Computed values

DFT (PBEsol) predicts that a neutral S vacancy (site 2 of 2) in KNaLi2S2 (P4mm) (24-atom cell, from the pure elements) has a ΔEf of 4.56 eV.
r²SCAN+rVV10 predicts that rock-salt yttrium monoantimonide(001) surface (#225) (film thickness 18.4 Å) has an E_vac − EF of 4.19 eV.
DFT (PBEsol) gives Hf2FeIn(110) surface (#123) (film thickness 6.4 Å) a specific surface energy of 1.62 J/m2.
MS-B86bl predicts that ordered Pd5Se0.5S0.5 (#2) has an average DOS within approximately ±0.4 eV of the Fermi level of 0.766 states/eV per atom.
hybrid DFT (HSE06) gives SrTiSn3(11-20) surface (#194) (film thickness 13.8 Å) an E_vac − EF of 4.19 eV.
r²SCAN+rVV10 predicts that Pb3Sn3S2Se4(10-10) surface (#164) (film thickness 3.6 Å) has an ionization potential of 4.75 eV.
BLYP predicts that ordered MgS0.5Te0.5 (#122) has a V/N of 29.1 Å^3/atom.
vdW-DF3-opt1 predicts that Mo2Rh12SnGe (I4/mmm) has an average DOS within approximately ±0.4 eV of the Fermi level of 0.724 states/eV per atom and an energy of mixing ΔE_mix (reference states: MoRh6Sn and MoRh6Ge, both in space group P4/mmm) of 6.308 meV/atom.
DFT (PBEsol) gives a W-for-Cu substitution (W_Cu) in chalcostibite copper antimony disulphide (#62) (substituted fraction x = 1/8) an energy of substitution of 2.05 eV.
DFT (PBEsol) gives Cs2AgCl7 (#139) an E_form of -1.06 eV per atom.
r²SCAN+rVV10 gives a neutral Al-on-Sb antisite (site 1 of 4) in Ga4AlAsSb4 (Imm2) (30-atom cell) (remark: doubtful: the moment doesn't fit the electron count, so bands are partly filled on this k-mesh) a total magnetization of the cell of 0.638 μB and a maximum local spin moment of 0.088 μB.
DFT (r2SCAN) gives a neutral H interstitial defect (H_i) in potassium dichloroiodate(I) (#166) (28-atom simulation cell) a total magnetization of the cell of 1 μB and a maximum local spin moment of 0.307 μB.
PBEsol+DMFT gives Cr2Rh3Pt4 (#12) (remark: not the ground state) a largest long-lived d-shell local moment in the paramagnetic state of 2.732 μB and a largest instantaneous d-shell magnetic moment of 3.243 μB.
DFT (r2SCAN) gives a Cd-for-Bi substitution (Cd_Bi) in mullite-type Bi2Fe4O9 (substituted fraction x = 1/4) (remark: not the ground state) a lattice parameter along the a axis of 7.990 Å, a unit-cell edge length b of 8.386 Å, a c lattice constant of 6.058 Å, a mean dopant–neighbour distance over the 4 closest atoms of 2.229 Å and a volume change per atom of -1.378 %.
SOGGA11 gives a Zn-for-Mg substitution (Zn_Mg) in CsMg4Bi3 (#123) (substituted fraction x = 1/16) an energy of substitution of 0.90 eV.
BEEF-vdW predicts that a sheet of VOF2 (Imm2) (2 layers) has a maximum local spin moment of 1.043 μB.